DFT results

| Compound | Space group | Case | Theory | Remark | Formation energy [eV] |
|---|---|---|---|---|---|
| In$_2$Ni$_6$C | No. 123 | neutral Ni monovacancy (V$_\text{Ni}$) (12-fold site), 36-atom cell, from the pure elements | DFT (LDA) | doubtful: it includes the strain energy of another functional's geometry | 0.9 |
| Zn$_3$MgSi$_2$O$_8$ | No. 5 | neutral Si monovacancy (V$_\text{Si}$), 28-atom cell, from the pure elements | hybrid DFT (HSE06) | doubtful: it includes the strain energy of another functional's geometry | 14.8 |
| BeB$_2$C$_2$ | No. 59 | neutral C monovacancy (V$_\text{C}$) (site 2 of 3), 40-atom cell, from the pure elements | DFT (PBEsol) | - | 4.4 |
| SrGd2Al2O7 | I4/mmm | neutral Gd-on-Sr antisite, 48-atom cell, from the pure elements | DFT (PBEsol) | - | 0.1 |
| PtRhV$_2$ | No. 65 | neutral vanadium-on-Pt antisite defect, 32-atom cell, from the pure elements | DFT (PBEsol) | - | 1.6 |
| Sn$_2$Pb$_5$Se$_7$ | No. 71 | neutral Sn-on-Se antisite defect (Sn$_\text{Se}$) (site 4 of 4), 28-atom cell, from the pure elements | DFT (r2SCAN) | - | 2.9 |
| Cu$_2$Ca$_2$AsSb | No. 187 | neutral Cu monovacancy (V$_\text{Cu}$) (next to 3 As), 24-atom cell, from the pure elements | DFT (PBEsol) | - | 0.1 |
| MgCd3Zn2Se6 | P3m1 | neutral Se vacancy (site 3 of 6), 48-atom cell, from the pure elements | optB88-vdW | doubtful: it includes the strain energy of another functional's geometry | 2.2 |
| MoW$_3$S$_2$Se$_6$ | No. 187 | neutral interstitial S (S$_\text{i}$), 36-atom cell, from the pure elements | DFT (PBEsol) | doubtful: it includes the strain energy of another functional's geometry | 1.2 |
| AlYO$_2$S | No. 99 | neutral O monovacancy (V$_\text{O}$), 40-atom cell, from the pure elements | DFT (PBEsol) | - | 6.1 |
| Ga4N3As | Pmn21 | neutral Ga vacancy (site 1 of 4), 32-atom cell, from the pure elements | PET-MAD-S 1.6 (machine-learned potential) | - | 5.2 |
| Cu$_2$Ti$_3$Hf | No. 99 | neutral Hf-on-Cu antisite defect (Hf$_\text{Cu}$) (13-fold site), 24-atom cell, from the pure elements | OFR2 | doubtful: it includes the strain energy of another functional's geometry | 1.9 |
| Ni2 P2 U1 | I4/mmm, #139 | neutral P on the Ni site (P_Ni), 25-atom supercell, elemental reference states | DFT (r2SCAN) | doubtful | 2.6 |
| Zn$_2$AgMg | No. 119 | neutral Ag-on-Mg antisite defect (Ag$_\text{Mg}$), 32-atom cell, from the pure elements | DFT (r2SCAN) | - | 0.2 |
| ZrP | No. 160 | neutral P monovacancy (V$_\text{P}$) (site 1 of 2), 28-atom cell, P-rich | SG4 | doubtful: it includes the strain energy of another functional's geometry | 3.8 |
| PdTa$_2$C | No. 166 | neutral Pd-on-Ta antisite defect (Pd$_\text{Ta}$), 28-atom cell, from the pure elements | PET-OMat-S (machine-learned potential) | - | 1.7 |
| ZnPt$_3$Ca$_2$Si$_4$ | No. 115 | neutral Zn-on-Si antisite defect (Zn$_\text{Si}$) (site 3 of 3), 40-atom cell, from the pure elements | DFT (r2SCAN) | - | 0.6 |
| SnZn$_6$Ag$_6$ | No. 12 | neutral Sn-on-Zn antisite defect (Sn$_\text{Zn}$) (site 2 of 2), 26-atom cell, from the pure elements | DFT (r2SCAN) | - | 1.0 |
| GaInCdO$_4$ | No. 8 | neutral Cd monovacancy (V$_\text{Cd}$), 28-atom cell, from the pure elements | BEEF-vdW | doubtful: it includes the strain energy of another functional's geometry | 4.2 |
| Pt$_2$RhY | No. 123 | neutral Y-on-Pt antisite defect (Y$_\text{Pt}$), 32-atom cell, from the pure elements | DFT (PBEsol) | - | 0.2 |
| ZnPSeS$_2$ | - | neutral Se-on-P antisite defect (Se$_\text{P}$) in a sheet, 30-atom cell, from the pure elements | hybrid DFT (HSE06) | doubtful: it includes the strain energy of another functional's geometry | 2.8 |
| CoRuVSi$_3$ | No. 160 | neutral Ru-on-Co antisite defect (Ru$_\text{Co}$), 24-atom cell, from the pure elements | DFT (r2SCAN) | - | 0.2 |
| Mn$_4$TiHf | No. 216 | neutral Hf-on-Ti antisite defect (Hf$_\text{Ti}$), 24-atom cell, from the pure elements | DFT (r2SCAN) | doubtful | 0.1 |
| HgSn$_2$MgSe$_4$ | No. 10 | neutral Mg-on-Sn antisite defect (Mg$_\text{Sn}$) (site 1 of 2), 32-atom cell, from the pure elements | PET-OMAD-S (machine-learned potential) | - | -1.4 |